Simulation summary

With DD-RSH-CAM, we obtain for a vacant N site in K3P6N11 [P4132] (12d: 0.12, 0.2, 0.45) (remark: further charges may be stable) a transition level above valence band (-2/-3) of 5.84 eV and a transition level below conduction band (-2/-3) of 1.10 eV.
Calculations on H in an interstitial position in Zn4BeS5 [I-4m2] with DD-RSH-CAM yield a transition level above valence band (+1/-1) of 2.63 eV and a transition level below conduction band (+1/-1) of 1.83 eV.